(100) AuAg<sub>4</sub>In surface (Cmmm), 6.1 Å thick film
functional: BEEF-vdW
remark: doubtful: it includes the strain energy of another functional's geometry
surface energy γ: 0.7 J/m^2

Sr<sub>4</sub>Ni<sub>4</sub>Sn<sub>2</sub>Si<sub>3</sub>Ge<sub>3</sub> (Cm)
functional: DFT (LDA)
average DOS within approximately ±0.4 eV of the Fermi level: 0.472 states/eV per atom

Cs2AuMnBr6 (I4/mmm), (100) surface, 15.4 Å film
functional: DFT-PBEsol
maximum spin magnetic moment on a single atom: 3.731 Bohr magnetons

Hf<sub>2</sub>TaSe<sub>6</sub> (C2/m), two-dimensional (2D) nanosheet, 1-layer
functional: rVV10
remark: doubtful
WF: 5.0 eV

ZnCdSb<sub>2</sub>Te<sub>4</sub>Cl<sub>2</sub> (C2/m)
functional: PET-MAD-S 1.6 (machine-learned potential)
maximum zone-centre vibrational frequency of the computational cell: 211.4 cm⁻¹

β-InSe, substitutional iridium on the indium site (IrIn), 1 in every 16 substituted
functional: HSE06+D3(BJ)
calculated E<sub>gap</sub> (HOMO-LUMO): 0.000 eV

NbGaF<sub>6</sub> (R-3), neutral gallium vacancy defect (VGa), 32 atoms per supercell
functional: DFT-HSE06
remark: doubtful
calculated largest E<sub>g</sub> near the Fermi energy: 3.332 eV
total magnetization of the cell: 1 Bohr magnetons
maximum spin magnetic moment on a single atom: 0.195 Bohr magnetons

Hf<sub>6</sub>CrSnPb (P-6)
functional: PET-OMat-S (machine-learned potential)
isotropic aggregate V<sub>S</sub>: 1.883 km s⁻¹
θ<sub>D</sub> from the mean sound velocity: 225.5 K

(100) La<sub>5</sub>FeAg<sub>2</sub> surface (Pbam), 9.1 Å thick film
functional: DFT (LDA)
calculated band gap E<sub>g</sub>: 0.0 eV

ScPdP (P31m), neutral scandium antisite on the palladium site (ScPd), 27 atoms per supercell
functional: r²SCAN+D3(BJ)
average DOS within approximately ±0.4 eV of the Fermi level: 0.372 states/eV per atom

Pt<sub>4</sub>In (Imma)
functional: PET-OMat-S (machine-learned potential)
V/N: 17 A^3/atom

TaIrZn2 (I-4m2), neutral Zn vacancy (site 2 of 2), 32-atom cell, from the pure elements
functional: DFT-PBEsol
E<sub>f</sub>: 0.7 eV

Ta<sub>4</sub>Pt<sub>5</sub>Zn (P4/mmm), substitutional palladium on the platinum site (PdPt) (site 1 of 3), doped with 20% palladium
functional: DFT-PBEsol
average DOS within approximately ±0.4 eV of the Fermi level: 0.534 states/eV per atom

(100) YSc<sub>2</sub>N<sub>3</sub> surface (Cmcm), 17.1 Å thick film
functional: DFT-PBEsol
calculated band gap E<sub>g</sub>: 0.6 eV

rhombohedral BiAlO3 (R3c), Pd substituting for Al, 1 in 8
functional: DFT-HSE06
substitutional energy: 8.1 eV

Ti<sub>4</sub>TlIn<sub>3</sub>Sn<sub>4</sub> (Cm)
functional: DFT-r2SCAN
ΔH<sub>f</sub>: -0.1 eV/atom